Crystal & Symmetry & Case & Functional & Remark & Result \\
\hline
Ru2Co3 & C2/m & (100) surface, 7.2 Å film & PBEsol+DMFT & - & max. long-lived d moment (PM state) 0.888 μ_B; instantaneous d-shell moment (maximum over sites) 1.699 μ_B; quasiparticle mass enhancement 2.059 \\
CdAs2 & I4122 & Sr substituting for Cd, 1 in 16 & rMS-RPBEl & doubtful: it includes the strain energy of another functional's geometry & energy of substitution -1.60 eV \\